First-principles data

Task: estimate the r²SCAN result for YPt2 (space group P63/mmc).
Answer: density 14.16 g/cm³, energy above competing phases 96 meV/atom, cohesive energy 6.28 eV/atom and states at Fermi level 0.45 per eV per atom